DFT results

crystal  symmetry  case  theory  remark  calculated direct gap Eg,dir [eV]
(100)-oriented Zn2MgS2Te surface  Imm2  thickness t = 4.0 Å  HISS  -  3.341
(100)-oriented Cd2KF5 surface  Immm  thickness t = 5.2 Å  r2SCAN+D3(BJ)-ATM  -  3.548
(100)-oriented Ga4InSb5 surface  Imm2  thickness t = 6.6 Å  HLE16  -  1.155
(11-20)-oriented TaTlF6 surface  R-3m  thickness t = 7.8 Å  MS1  -  5.507
Ga2Si2O7  P21/c  (010) surface, 9.4 Å film  DFT-HSE06  -  4.564
RbSrCl3  Pnma  -  DFT-HSE06  -  6.632
(11-20)-oriented HfBaAs2 surface  P6_3/mmc  thickness t = 8.0 Å  DFT-HSE06  -  0.793
La2OS2  -  film with its surfaces parallel to the (010) planes, with a thickness of about 8 Å, orientation given in the ordered crystal's own axes  HISS  -  3.473
thorium disulfide (ThS2)  Fm-3m  -  HSE12s  -  3.240
(010)-oriented ZnHg2Cd2S5 surface  Cm  thickness t = 4.1 Å  HSE12s  -  2.761
MgAg2SiTe4  I-42m  (100) surface, 9.4 Å film  DFT-HSE06  doubtful: the cells may differ in a second way, such as a distortion that only some of them made, so their differences needn't come from the stated change  1.323
palladium tetrafluoride (PdF4)  -  film with its surfaces parallel to the (100) planes, ~12 Å thick, outermost F replaced by Br  vdW-DF3-opt2  doubtful: the gap is so narrow that the bands may be crossed or inverted  0.057